At the r²SCAN level, an interstitial N atom (N_i) in rhombohedral Cu2GaSr (R-3m) shows a Δμ_tot of the cell upon incorporation of a single N atom of 0.00 μB.
According to r²SCAN, an interstitial N atom (N_i) in orthorhombic CoTh3 (Pnma) has a Δμ_tot of the cell upon incorporation of a single N atom of 0.00 μB.
According to r²SCAN, an interstitial N atom (N_i) in monoclinic GeLa2Pt (P2_1/m) has a Δμ_tot of the cell upon incorporation of a single N atom of 0.00 μB.
At the r²SCAN level, an interstitial N atom (N_i) in hexagonal CuSiTb (P6_3/mmc) (remark: 4f moments left out) shows a Δμ_tot of the cell upon incorporation of a single N atom of 0.00 μB.